DFT results

Compound	Symmetry	Case	Theory	Remark	Result
MgCd₂HgTe₄	Cm	uniaxial [001] strain of -2.4%	WC	-	hole effective mass (harmonic mean over directions) 0.163 m₀; E_strain 2.129 meV per atom; tension-positive uniaxial stress -0.772 GPa
In₂GeSiO₇	Cm	-	PBEsol	doubtful	hole effective mass (harmonic mean over directions) 2.316 m₀